Simulation summary

Formula; System; Method; Remark; E − EV of amorphous Hf0.5Zr0.5O2 for the vertical +1 → +2 transition [eV]; Structural relaxation energy after vertical charging, q = +1 to q = +2 [eV]; Mass-weighted displacement ΔQ between charge states +2 and +1 [amu^½ Å]
V_O near the a-Hf0.5Zr0.5O2/a-SiO2 interface; within a-SiO2, 3.1 Å beyond interface 1, first shell of 2 Si; HSE; "one site in one model; a metastable level; a nearby site is lower; a lower state of another sort isn't counted; not converged with the cell's size; this method missed its lab check; includes rebonding"; 1.32; 2.16; 11.3